We ran vdW-DF2 on ScSi2TaO8 (I-4m2, no. 119) and found that its volume is 11.0 Å^3/atom. We ran PET-OMat-S (machine-learned potential) on HgMg3TeSe3 (R3m, no. 160) and found that its volume is 29.5 Å^3/atom. We ran optB88-vdW on W substituting for Nb (12-fold site) in Nb5Se4 (I4/m) (1 in 15) (remark: doubtful: it includes the strain energy of another functional's geometry) and found that its substitution energy is 1.14 eV. When neutral Zn on the Ni site (site 1 of 2) in ZnNi4O5 (C2/m, no. 12) (cell size N_atoms = 30) is calculated with HSE06 (remark: not the ground state), the calculated largest spacing between adjacent energy levels near the Fermi level is 3.290 eV, the calculated gap between the highest occupied and lowest unoccupied levels is 3.290 eV, the M_tot per cell is 22 μ_B and the max. atomic spin moment m_s is 1.735 μ_B. We ran r2SCAN+rVV10 on a neutral Mo vacancy (site 2 of 2) in WTiMo2Se8 (Pmm2) (24-atom cell, from the pure elements) and found that its formation enthalpy is 5.06 eV. When a Se-on-O substitution (2-fold site) in VMgO3 (Cmcm, no. 63) (site fraction 1/18) is calculated with r²SCAN, the calculated largest spacing between adjacent energy levels near the Fermi level is 1.180 eV and the calculated gap between the highest occupied and lowest unoccupied levels is 1.180 eV. When Au5In2Sb2 (P-3m1) is calculated with PET-OMat-S (machine-learned potential) (remark: doubtful: it relaxed to a cell whose proportions differ from the given one's by over 8%), the volume is 23.3 Å^3/atom. We ran LDA on the (010) surface of PtNiCu2Al6 (Cm) (4.1 Å film) (remark: doubtful: it includes the strain energy of another functional's geometry) and found that its γ_surf is 1.73 J/m². We ran r²SCAN on the (311) surface of NbIr3 (Pm-3m) (5.9 Å film) and found that its γ_surf is 3.45 J/m². We ran HSE06+D3 on a two-dimensional (2D) nanosheet of ZnPS3 (R-3, no. 148) (4-layer slab) and found that its average nearest-neighbor distance ⟨d_NN⟩ is 2.125 Å, its distance between the outermost atomic planes is 23.04 Å and its mean spacing of neighbouring layers is 6.611 Å. When BSb (P42/mnm) is calculated with PBEsol, the calculated VBM–CBM gap is 0.56 eV. When a (110) film of MnFeAl2 (about 8 Å thick) is calculated with r²SCAN, the total magnetic moment per atom is 1.35 μ_B/atom. When BiRuSc2(110) (P4/mmm, no. 123) (t_film = 9.2 Å) is calculated with EV93, the work function φ is 3.51 eV. When SnNiMn(10-10) (P63/mmc, no. 194) (t_film = 11.2 Å) is calculated with r²SCAN, the total magnetic moment per atom is 1.38 μ_B/atom. When Zn3Ta (P63/mmc, no. 194) is calculated with LDA, the near-Fermi-level density of states (DOS, window half-width ≈ 0.4 eV) is 0.376 states/eV per atom. When a neutral I vacancy defect (next to 1 Rb and 5 Tl) in Tl3RbI4 (Cmmm, no. 65) (cell size N_atoms = 32) is calculated with r²SCAN, the average displacement of first-nearest-neighbor atoms away from the defect site is -0.103 Å and the largest displacement magnitude among host-lattice atoms is 0.413 Å.